Calculated properties

Formula & Symmetry & System & Functional & Remark & Result \\
\hline
subsurface interstitial O under the Si-terminated MnP-type RhSi(011) surface & - & axes b < a < c, weakest-bound O of an adlayer of 10.1 atoms/nm² (8 per cell) moved into its most stable site no more than 2.15 Å below the surface, other O atoms left on the surface & rev-vdW-DF2 & the layer reconstructs the surface, and other reconstructions may be lower; a whole plane shifted sideways, so it may depend on the slab's size; metastable, as a structure with a displaced host atom lies lower & height h of O above the top atoms of the bare surface -1.19 Å; closest oxygen–silicon contact distance 1.71 Å; closest oxygen–rhodium contact distance 2.14 Å; d(O–O) to the nearest other atom of the adlayer 2.51 Å; O Bader charge -1.48 e \\
tetragonal P42/nmc HfO$_2$ with Y substituting 12.5% of the cation sites and charge-compensating vacancies on 3.12% of the O sites & - & epitaxially strained to the (001) plane of the polar phase at +2% biaxial strain, in its own lowest-energy orientation, single Hf$_{28}$Y$_4$O$_{62}$ SQS & r2SCAN+rVV10 & this method missed its lab check; the tetragonal cell is distorted, and is tetragonal only on average & mean static dielectric constant at fixed strain 22.6; static permittivity normal to the film at fixed strain, with its fourfold axis in the film's plane 24.0; ε$_{min}$^S (static, smallest principal value) 18.1; second-largest principal static permittivity at constant strain 23.3; largest principal static ε$_r$ at constant strain 26.4 \\
TiAl & P4/mmm & Ar migration by the interstitial mechanism, in the fastest direction, within the (001) plane, under 1 bar of Ar, as if the solution stayed dilute and no compound formed & r2SCAN + harmonic transition-state theory & not checked against measurements; run without spin, though r2SCAN would give the crystal moments; reaching this path from the most stable site may cost more & common logarithm of the permeability coefficient in atoms per metre per second at 100 °C -116.0; common logarithm of the permeability coefficient in atoms per metre per second at 400 °C -57.4; common logarithm of the permeability coefficient in atoms per metre per second at 800 °C -30.1 \\
slab model of the orthorhombic Pca21 HfO$_2$ (111) surface (free-standing, 10 cation layers) & - & 4 adsorbed H$_2$O per face in a 45 Å² cell, negative face given 1 H⁺ taken from the positive face, polar direction c & PBEsol on r2SCAN+rVV10 geometries & not checked against measurements & surface energy σ (mean of both faces, relative to the crystal and free H2O at 0 K) -0.41 J/m²; ΔE vs. bulk m-phase (P21/c) and free H$_2$O at 0 K 2.0 meV per cation; bulk energy of the parent phase with respect to monoclinic P21/c bulk 60.0 meV per cation; change in total energy per cell when the adsorbate-free film takes up H$_2$O (negative if stabilizing) -11.319 eV \\
Sb solute atom at the Σ9 (221) symmetric tilt grain boundary about the [1$\bar{1}$0] axis in body-centred cubic Mo & - & 1 solute atom per 0.89 nm² & RPBE & only its sign in r2SCAN was checked against measurements & change in Griffith work of interfacial separation per solute atom (Rice-Wang, negative if embrittling), solute at the energetically preferred site on either fracture surface -2.24 eV \\
polar orthorhombic (Pca21) ZrO2 with Sn on 6.25% of the cation sites & - & clamped to the polar phase's (001) plane at +2% biaxial strain, in its own lowest orientation, one quasi-random Zr30Sn2O64 cell & PBEsol & not checked against measurements & smallest pseudocubic lattice constant 4.993 Å; middle pseudocubic lattice parameter 5.149 Å; long-axis lattice parameter of the pseudocubic cell 5.368 Å \\
wurtzite gallium(III) nitride & No. 186 & Sc replacing Ga next to the N self-interstitial (Sc$_{Ga}$–N$_{i}$), charge state +2, Cs symmetry & HSE06 at r2SCAN's lattice & - & length of the defect's N-N bond 1.167 Å \\
a-Ga-Zn-O (cation ratio Ga:Zn = 1:1) & - & O atom (neighbours Ga at 1.85 Å (which has 4 O), Ga at 1.88 Å (4 O), Zn at 1.94 Å (4 O)), undefected host, quenched structure no. 1, broadening width 1 eV, energies corrected to reproduce the experimental peak in ZnO & r2SCAN with half a core hole & such values missed their lab check; a learned potential made the glass & leading-edge position of the O K-edge XAS at σ$_{abs}$ = 0.25 Mb 532.52 eV; O K-edge XAS intensity-weighted average energy (IWAE, 528–548 eV) 539.21 eV; position of the only O K-edge absorption peak 537.9 eV \\
zinc-blende InP & F-43m & Ga on P's site, charge +4, atom: Ga with 3 P at 2.70 Å and 6 In at 3.07 to 3.41 Å, part of the defect & HSE06 ΔSCF on r2SCAN geometries & such values missed their lab check, which had only other elements; one k-point can split like atoms by about 0.3 eV & Ga 2p core-level binding energy shift relative to substitutional Ga on the P site in charge state -2 3.98 eV \\
ZrSi2 & Cmcm & Mg on Zr's site & PBEsol on r2SCAN geometries & not checked against measurements & heat of solution of magnesium (references: bulk Mg and bulk Zr) 2.91 eV \\
gaseous SiMe2F2 & - & name: difluorodimethylsilane & binary-encounter-Bethe (BEB) theory on G0W0 levels//ωB97X-D3(BJ) & not checked against measurements & total electron-impact ionization cross section Q$_{ion}$(100 eV) 10.6 Å²; total electron-impact ionization cross section Q$_{ion}$(200 eV) 8.89 Å²; total electron-impact ionization cross section Q$_{ion}$(500 eV) 5.46 Å²; total electron-impact ionization cross section Q$_{ion}$(1000 eV) 3.37 Å² \\
gaseous Fe(C6H6)(C4H6) & - & name: (benzene)(butadiene)iron & ωB97X-D3(BJ) & - & stockholder (Hirshfeld) charge on Fe 0.06 e; Hirshfeld charge on the benzene ligand 0.14 e; Hirshfeld charge on the butadiene ligand -0.21 e \\
a-Ga-Zn-O (cation ratio Ga:Zn = 1:5) & - & Zn atom (bonded to 4 O; 2.58 Å from the defect) at an O vacancy holding two H (charge +2; as one H on metal and a hydroxyl; the missing O was bonded to 1 Ga and 3 Zn; nearest metals Ga at 1.8 Å, Zn at 1.9 Å, Zn at 2.5 Å, Ga at 3.2 Å and Zn at 3.2 Å) & r2SCAN & such values missed their lab check; a learned potential made the glass & ⁶⁷Zn C_Q 17.0 MHz; EFG tensor asymmetry 0.68 \\
reaction Al(N(CH3)2)3* → Al(N(CH3)2)2* + N(CH3)2* on Al-terminated θ-CuAl2(001) precovered with 2.2 dmap per nm² & - & 1.83 nm² cell, dmap: 1-dimethylamino-2-propoxide & r2SCAN+rVV10//rev-vdW-DF2 & the same calculation in rev-vdW-DF2 missed its lab check on clean surfaces' barriers; the surface itself rearranges; the layer rearranges into a higher form than its reference, and a lower one may exist & change in apparent activation energy relative to the clean surface, both measured from the gas phase 1.90 eV \\
aqueous cleavage of the In-O bond of In(OH)2(H2O)-OZn(OH)(H2O)2 (a cluster model of an oxide of In, Ga, Zn or Sn, such as IGZO or ITO) by water & - & model with 3 extra explicit waters, bond hydrolysis in pure water & r2SCAN-D4/SMD//B3LYP-D4 & this method missed its lab check; the change with temperature is unreliable; the metal has fewer neighbors than in many solids, so may react far more easily than its film; the metal may hold too few waters; ωB97M-V's barriers on metals are below measured ones; forms with a further bridge, which can be much lower, were left out & per-bond log10 TST rate (rate in s⁻¹) in water alone at T = 80 °C 8.7; per-bond log10 TST rate (rate in s⁻¹) in water alone at T = 160 °C 9.6 \\
theta-aluminium oxide & No. 12 & Ga replacing Al next to Mg replacing Al (GaAl–MgAl), charge 0, spin 1/2, on the Al site with 4 O at a mean 1.77 Å and the Al site with 6 O at a mean 1.93 Å, about C1 symmetry, nucleus: Mg with 6 O at 1.96 to 2.13 Å, part of the defect, 2.13 Å from the atom with the most spin & HSE06 & HSE06, which gave the structure, may spread the hole too far; the isotropic part lacks core polarization & isotropic part of the ²⁵Mg hyperfine tensor 1.78 MHz; anisotropic ²⁵Mg hyperfine coupling constant b (A∥ = a + 2b) -0.26 MHz \\
α-cristobalite SiO2(101) with 4.9 single silanols per nm² & - & band of the O-H stretch of weakly hydrogen-bonded OH bonded to Si (the lower in wavenumber of 2 such; one mode per cell) at the reacting site before the step O-SiMe3* + AlMe2(OiPr) → O-AlMe(OiPr)* + SiMe4 (earlier: SiMe3(NMe2) binds at O-H and loses NMe2 as HNMe2), 1.6 nm² cell & rev-vdW-DF2 & - & mean bond length ⟨r⟩ of the stretching bonds 0.981 Å \\
a Ga vacancy near the interface of pseudomorphic Al0.5Ga0.5N on GaN(0001) & - & 1.0 Å into the GaN from interface 1, the Ga face, (0001), of GaN against Al0.5Ga0.5N, at a site bonded to 4 N, Fermi level at the VBM of GaN, against α-Ga & HISS & one site in one model; the defect moves or rebonds away from this site; includes a wider rearrangement of the stack; a hybrid's energy for a metal is a doubtful reference; not checked against measurements & formation energy of the defect with charge q = +3 5.01 eV \\
cubic hafnium mononitride (HfN) & No. 225 & [110] tensile deformation with full transverse and shear relaxation & r2SCAN & not checked against measurements; in r2SCAN an instability sets in before the peak & nominal tensile strain at the stress maximum 35 % \\
hafnium zirconate (HfZrO$_4$) & No. 7 & Ag replacing Hf (AgHf), net magnetization 1 μB (q = 0), 0 μB (q = -1) & HISS & such values missed their lab check & vertical photoluminescence energy for electron capture at charge 0 3.45 eV; vertical photoionization energy for electron emission from charge state -1 6.04 eV \\
wurtzite AlN & P63mc & Tc on Al's site, charge +1, spin 1/2, about Cs symmetry, nucleus: Tc with 4 N at 1.90 to 2.07 Å, part of the defect and with the most spin & r2SCAN on HSE06 geometries & transition-metal guests' couplings missed their lab check; the orbital term is left out, and may be large & isotropic hyperfine coupling constant a$_{iso}$ of ⁹⁹Tc -274 MHz; technetium-99 anisotropic hyperfine coupling b (A∥ = a + 2b) 97.1 MHz \\
the reaction Pt(CH3)3(Cp)* → Pt(CH2)(CH3)2(Cp)* + H* on Si-terminated PtSi(011) (axes b < a < c) precovered with 5.7 I per nm² & - & 1.58 nm² cell & r2SCAN+rVV10//rev-vdW-DF2 & the same calculation in rev-vdW-DF2 missed its lab check on clean surfaces' barriers; it binds differently on the clean surface & change in apparent activation energy relative to the clean surface, both measured from the gas phase 1.90 eV \\
bare rutile TiO2(110) & - & ordered monolayer of the alcohol C12H26O (R-OH → RO* + H*, R = dodecyl, H* on a surface anion), 5.23 molecules per nm², 2 per cell & rev-vdW-DF2 & not checked against measurements; sensitive to the slab's thickness; not every molecule is bonded to the surface; protons moved, so the layer isn't quite the equation's product & per-molecule reaction energy ΔE$_r$ (from the uncoated surface and gaseous reactant, ΔE$_r$ < 0 favorable) -1.84 eV; SAM formation energy per area vs the unfunctionalized surface and gas-phase precursor (favorable when negative) -9.6 eV/nm² \\
gas-phase reaction MoOCl$_2$F$_2$ + HF → MoOClF$_3$ + HCl & - & - & transition-state theory with Eckart tunneling on PBE0-D3(BJ)//ωB97X-D3(BJ) & the same calculation in ωB97M-V missed its lab check on rates & decadic logarithm of the reaction rate constant in cm³ per molecule per second at 100 °C in the high-pressure limit -17.3; decadic logarithm of the reaction rate constant in cm³ per molecule per second at 200 °C in the high-pressure limit -16.4; decadic logarithm of the reaction rate constant in cm³ per molecule per second at 300 °C in the high-pressure limit -15.9; decadic logarithm of the reaction rate constant in cm³ per molecule per second at 400 °C in the high-pressure limit -15.4 \\
low-density amorphous InGaZnO$_4$ (5.24 g/cm³) & - & Zn atom (bonded to 4 O; 3.77 Å from the defect) at interstitial H (charge +1; as a hydroxyl; nearest metals Zn at 2.5 Å, In at 2.7 Å, Zn at 3.0 Å, Zn at 3.1 Å and Ga at 3.4 Å) & HSE06 on r2SCAN geometries & such values missed their lab check; a learned potential made the glass; includes a lasting rearrangement of the glass & ⁶⁷Zn C_Q -18.6 MHz \\
reaction Pt(MeCp)(CH3)3(g) + 3/8 CH3OH(g) → Pt(s) + cyclo[C(CH2)CHCHCHCH](g) + 3/2 C2H2(g) + 3/8 CO(g) + 17/4 H2(g) & - & - & RPBE//rev-vdW-DF2 & this method missed its lab check, putting depositions too far uphill & ΔE$_{elec}$ of reaction 5.04 eV; ΔG at 200 °C with each gas at 1 bar 0.53 eV; ΔG at 300 °C with each gas at 1 bar -0.20 eV; ΔG at 400 °C with each gas at 1 bar -0.94 eV \\
carbon adatom on tantalum (100) & - & - & r2SCAN+rVV10 & this method missed its lab check on barriers & lowest-barrier direction's hop activation energy 1.981 eV \\
4H-carborundum & No. 186 & P replacing Si next to vanadium replacing Si, 4H structure, complex on a Si k-site and a second Si k-site, net charge +1, spin state S = 1/2, approximate point group C1 & r2SCAN on HSE06 geometries & - & summed spin population Σρ(C) -0.05 electrons; summed spin population Σρ(P) 0.01 electrons; summed spin population Σρ(Si) 0.07 electrons; summed spin population Σρ(V) 0.97 electrons \\
Co-doped Σ7 (321)[$\bar{1}$11] symmetric tilt grain boundary of fcc Ir & - & Ir-site substitution, solute areal density 3.62 nm⁻² & r2SCAN & - & shortest Co-Ir contact 2.68 Å; Bader charge on the cobalt solute 0.60 e; expansion normal to the boundary relative to the clean boundary -0.06 Å; moment on the Co solute atom 1.95 μB \\
cubic Y2O3 & Ia-3 & Al on Y's site next to interstitial O, charge +2, C1 symmetry, local vibrational mode: the highest of 3 & RPBE at r2SCAN's lattice & its lab check passed, but had no case like this & harmonic wavenumber 842 cm⁻¹ \\
cubic Al$_4$Sb$_3$As & No. 215 & Fe replacing Al (FeAl), alloy with ordered site occupancies & HSE06 & this method missed its lab check & maximum stable charge state 0.00 e; lowest stable defect charge state -1 e \\
monoclinic HfO2(001) on amorphous SiO2 & - & O atom (bonded to 1 Si at 1.71 Å and 2 Hf at 2.11 to 2.17 Å; 3.4 Å from the defect's centre; at the interface) at interstitial H (charge +1; 1.5 Å into the amorphous SiO2 from the interface) in a stack & HSE06 ΔSCF & atoms' shifts narrowly missed their lab check; one small model of the interface & O 1s core-level shift relative to the same atom in the defect-free structure 0.20 eV \\